Calculated properties

Compound & Space group & Theory & Remark & Result \\
\hline
Rh5MnSc2B2 & P4/mbm & DFT-r2SCAN & the magnetic order is undecided & maximum on-site magnetic moment 3.89 Bohr magnetons; magnetic polarization J 0.37 T; abs(P(EF)) 27 %; ferromagnetic stabilization energy relative to the lowest competing magnetic order 0.0 meV per magnetic atom \\
Mg4YPr & P4/nmm & DFT-r2SCAN & 4f moments left out & maximum on-site magnetic moment 0.09 Bohr magnetons; magnetic polarization J 0.01 T; abs(P(EF)) 0.0 % \\